Compound & System & Method & Nb-F distance (bond that the reaction breaks) [Å] & Nb-F Mayer bond order (bond that the reaction breaks) & Zn-C distance (bond that the reaction breaks) [Å] & Zn-C Mayer bond order (bond that the reaction breaks) & Nb-C distance (bond that the reaction forms) [Å] & Nb-C Mayer bond order (bond that the reaction forms) \\
\hline
prereaction complex for the ligand exchange Nb(C$_{2}$H$_{5}$)F$_{4}$(g) + Zn(C$_{2}$H$_{5}$)$_{2}$(g) → Nb(C$_{2}$H$_{5}$)$_{2}$F$_{3}$(g) + Zn(C$_{2}$H$_{5}$)F(g) & total electron spin 0 & ωB97X-D3(BJ) & 1.90 & 0.83 & 2.00 & 0.82 & 2.90 & 0.19 \\